rev-vdW-DF2 run on MoF6/RuO2(110) adsorption system with a bare substrate, intact molecule, surface coverage 0.85 nm^-2 (remark: at best metastable, as a reacted form is lower in r2SCAN+rVV10) finished: shortest bond from adsorbate F to surface Ru = 2.11 Å
rev-vdW-DF2 run on Ge in place of one Si atom 5.0 Å below the Ni/Si-terminated NiSi(010) surface, axes b < a < c finished: height of Ge above the clean surface's top atoms = -4.96 Å, displacement of Ge from the lattice site = 0.04 Å, distance from Ge to the nearest Ni = 2.33 Å, distance from Ge to the nearest Si = 2.71 Å, Bader charge of Ge = 0.24 e, largest displacement of a host atom = 0.09 Å